Calculated properties

Crystal; System; Method; Remark; Result
Si–N bond cleavage by aqueous OH⁻ in the silicon nitride cluster model Si(NHSiH3)(NH2)2-NH2; 3 further explicit waters, etchant at 1 mol/L, associative path; ωB97M-V/SMD//B3LYP-D4; this method missed its lab check; ΔE_elec of the product complex vs. separated reactants -107.8 kJ mol⁻¹
gas-phase dissociation iPr-fmd⁺ (rearranged) → (CH3)2CHNCHNC(CH3)2 + H⁺; parent molecule: the neutral radical of the N,N'-diisopropylformamidinato ligand; ωB97M-V//ωB97X-D3(BJ); not checked against measurements; dissociation energy at 0 K 9.25 eV